We ran r²SCAN on Li2SrSiS4 in I-42m and found that its nearest neighbours (Si–S) is 2.13 Å, its nearest neighbours (Li–S) is 2.47 Å and its nearest neighbours (Sr–S) is 3.09 Å. We ran r²SCAN on La2FeRuAs2O2 in P-4m2 and found that its nearest neighbours (La–O) is 2.38 Å, its nearest neighbours (Fe–As) is 2.43 Å and its nearest neighbours (Ru–As) is 2.43 Å. When ordered ZnGa<sub>0.5</sub>Al<sub>2.5</sub> in Cmcm is calculated with r²SCAN, the nearest neighbours (Ga–Al) is 2.66 Å and the nearest neighbours (Zn–Al) is 2.67 Å. When BaV<sub>2</sub>O<sub>6</sub> in C2/m is calculated with r²SCAN, the nearest neighbours (V–O) is 1.66 Å and the nearest neighbours (Ba–O) is 2.58 Å. When CsVF6 in R-3m is calculated with r²SCAN, the nearest neighbours (V–F) is 1.78 Å and the nearest neighbours (Cs–F) is 3.22 Å. We ran r2SCAN+U on Cs2Li2NiF6 in C2/m and found that its nearest neighbours (Li–F) is 1.87 Å, its nearest neighbours (Ni–F) is 2.00 Å and its nearest neighbours (Cs–F) is 2.97 Å. When Ti<sub>6</sub>Ni<sub>5</sub>Cu in P-1 is calculated with r²SCAN, the nearest neighbours (Ti–Ni) is 2.40 Å, the nearest neighbours (Ti–Cu) is 2.58 Å and the nearest neighbours (Ti–Ti) is 2.65 Å. When C<sub>10</sub>H<sub>5</sub>ClO<sub>3</sub> in P-1 is calculated with r2SCAN+rVV10, the nearest neighbours (C–H) is 1.08 Å, the nearest neighbours (C–O) is 1.22 Å, the nearest neighbours (C–C) is 1.36 Å and the nearest neighbours (C–Cl) is 1.74 Å.